Task: estimate the r²SCAN result for Al5 Bi3 O12 (#230).
Answer: net magnetization 0.00 μB/atom

Q: What does r²SCAN give for Co3 Ge1 Si5 (#129)?
A: The net magnetization is 0.00 μB/atom.

Q: What does r²SCAN+rVV10 give for Cu1 Hf4 S8 (#216)?
A: The net magnetization is 0.00 μB/atom.

Q: What does r²SCAN+U give for Al1 B1 Fe1 O12 P3 (#173)?
A: The net magnetization is 0.00 μB/atom.

Task: estimate the r²SCAN+rVV10 result for Hf1 Pt1 Sb1 (#216).
Answer: net magnetization 0.00 μB/atom

Task: estimate the optB86b-vdW result for Na2 O3 S1 (#147).
Answer: net magnetization 0.00 μB/atom

Q: What does r²SCAN give for Fe3 Ni2 (#139)?
A: The net magnetization is 1.97 μB/atom.
Experiment gives Fe0.6Ni0.4 (alloy, Fm-3m) a saturation moment per atom of 1.82 μB.

Task: estimate the r²SCAN result for Co4Ni3Cu (I4/mmm).
Answer: net magnetization 1.20 μB/atom

Q: What does rev-vdW-DF2 give for Bi1 I2 Pm2 (#166) (remark: 4f moments left out)?
A: The net magnetization is 0.00 μB/atom.

Q: What does r²SCAN+rVV10 give for Cs2OTe2 (Cc)?
A: The net magnetization is 0.00 μB/atom.

Task: estimate the HSE result for ordered BeSe0.25S0.75 (#121).
Answer: net magnetization 0.00 μB/atom

Q: What does r²SCAN give for Mo3 Ta1 (#71)?
A: The net magnetization is 0.00 μB/atom.

Task: estimate the r²SCAN+rVV10 result for SrIn2AsP (P21/m).
Answer: net magnetization 0.00 μB/atom

Task: estimate the HSE result for Sc2Se3 (Fddd).
Answer: net magnetization 0.00 μB/atom

Task: estimate the r²SCAN result for CaBe3TeO7 (P63mc).
Answer: net magnetization 0.00 μB/atom

Task: estimate the r²SCAN result for Ag3 Cd3 Cu3 S12 Sb4 (#146).
Answer: net magnetization 0.00 μB/atom

Q: What does r²SCAN give for Ga1 Li2 Mg1 (#216)?
A: The net magnetization is 0.00 μB/atom.

Q: What does r²SCAN+rVV10 give for Ba2OI2 (Ibam)?
A: The net magnetization is 0.00 μB/atom.

Task: estimate the r²SCAN result for Ge1 Mg1 Rh1 (#129).
Answer: net magnetization 0.00 μB/atom

Q: What does r²SCAN+rVV10 give for BaCaSi (P4/nmm)?
A: The net magnetization is 0.00 μB/atom.

Task: estimate the r²SCAN result for Sc3 Tc16 Zn1 Zr4 (#156).
Answer: net magnetization 0.00 μB/atom

Q: What does r²SCANh give for rhombohedral KNbO3?
A: The net magnetization is 0.00 μB/atom.

Q: What does HSE give for Cu1 N3 Si2 (#44)?
A: The net magnetization is 0.00 μB/atom.

Task: estimate the r²SCAN result for Ge4 La1 O12 Sr3 (#229).
Answer: net magnetization 0.00 μB/atom

Task: estimate the HSE06+D3 result for Ba1 Bi2 K2 Li2 (#166).
Answer: net magnetization 0.00 μB/atom

Q: What does r²SCAN+rVV10 give for ordered In2Te3.5Se1.5 (#10)?
A: The net magnetization is 0.00 μB/atom.

Q: What does r²SCAN give for Pb1 S2 Sn1 (#160)?
A: The net magnetization is 0.00 μB/atom.

Task: estimate the GGA-PBEsol result for OsZn5 (Immm).
Answer: net magnetization 0.00 μB/atom

Q: What does GGA-PBEsol give for Y3AlSi5 (I41md)?
A: The net magnetization is 0.00 μB/atom.

Task: estimate the r²SCAN result for Cd4OS3 (Pmn21).
Answer: net magnetization 0.00 μB/atom

Q: What does r²SCAN+rVV10 give for Sr7LaO8 (Fm-3m)?
A: The net magnetization is 0.00 μB/atom.

Q: What does HSE06+D3 give for In1 S6 Sb3 (#36)?
A: The net magnetization is 0.00 μB/atom.